Calculated properties

- cubic GaSb (gallium(III) antimonide) in F-43m, No. 216, silicon on the antimony sublattice at the Sb-core 90° Shockley partial dislocation, Burgers vector 1/6⟨112⟩, line along ⟨110⟩, glide plane (111), core structure: glide set, with the double-period reconstruction, one defect per 17.3 Å of line: r²SCAN (remark: this method missed its lab check in Si; includes the potential of a charged line, which depends on the cell) segregation energy to the dislocation with EF at VBM + 0.07 eV, sign chosen so that positive means attraction 0.37 eV, segregation energy to the dislocation with EF at VBM + 0.35 eV, sign chosen so that positive means attraction 0.37 eV
- hexagonal SiC (carborundum) in P63mc, No. 186, interstitial oxygen at the basal 30° Shockley partial with an silicon core, 4H polytype, Burgers vector 1/3⟨1-100⟩, line along ⟨11-20⟩, glide plane (0001), core structure: glide set, with its core atoms paired along the line, one defect per 12.3 Å of line: r²SCAN (remark: this method missed its lab check in Si) segregation energy to the dislocation with EF at VBM + 0.44 eV, sign chosen so that positive means attraction 2.71 eV, segregation energy to the dislocation with EF at VBM + 2.44 eV, sign chosen so that positive means attraction 1.88 eV
- hexagonal AlN (aluminium nitride) in P63mc, No. 186, interstitial Be at the ⟨a+c⟩ mixed TD, Burgers vector 1/3⟨11-23⟩, line along [0001], glide plane (1-100), lowest core structure found, one defect per 10.0 Å of line: dielectric-dependent r2SCAN hybrid on r2SCAN geometries (remark: the same calculation in r2SCAN missed its lab check in Si; the core shifts or is rebuilt, so it depends on the defects' spacing; may not be converged with the cell's size) binding energy to the dislocation (positive = attractive) for a mid-gap Fermi level, charge state 0 at the core and +2 in the bulk 4.52 eV
- cubic Si (elemental silicon) in Fd-3m, No. 227, interstitial zirconium atom at a 90° Shockley partial dislocation, Burgers vector 1/6⟨112⟩, line along ⟨110⟩, glide plane (111), core structure: glide set, with the single-period reconstruction, one defect per 15.4 Å of line: dielectric-dependent r2SCAN hybrid on r2SCAN geometries (remark: the same calculation in r2SCAN missed its lab check; the clean core has a lower form, which was corrected for) binding energy to the dislocation in charge state +1 (positive = attractive) 1.23 eV
- cubic GaAs (gallium monoarsenide) in F-43m, No. 216, selenium on the arsenic sublattice at the As-core 90° Shockley partial dislocation, Burgers vector 1/6⟨112⟩, line along ⟨110⟩, glide plane (111), core structure: glide set, with the double-period reconstruction, one defect per 16.0 Å of line: HSE06 on r2SCAN geometries (remark: the same calculation in r2SCAN missed its lab check in Si; includes the potential of a charged line, which depends on the cell) binding energy to the dislocation (positive = attractive) for a mid-gap Fermi level, charge state -1 at the core and +1 in the bulk 0.45 eV, binding energy to the dislocation in charge state +1 (positive = attractive) -0.10 eV
- Ta in Im-3m, interstitial S at the ⟨100⟩ edge dislocation, Burgers vector ⟨100⟩, line along ⟨011⟩, glide plane (011), one defect per 9.3 Å of line: PBEsol (remark: the same calculation in r2SCAN missed its lab check) binding energy to the dislocation (positive = attractive) 2.85 eV
- cubic InP (indium monophosphide) in F-43m, No. 216, silicon on the phosphorus sublattice at the P-core 90° Shockley partial dislocation, Burgers vector 1/6⟨112⟩, line along ⟨110⟩, glide plane (111), core structure: glide set, with the double-period reconstruction, one defect per 16.7 Å of line: dielectric-dependent r2SCAN hybrid on r2SCAN geometries (remark: the same calculation in r2SCAN missed its lab check in Si; includes the potential of a charged line, which depends on the cell) binding energy to the dislocation in charge state -1 (positive = attractive) 1.12 eV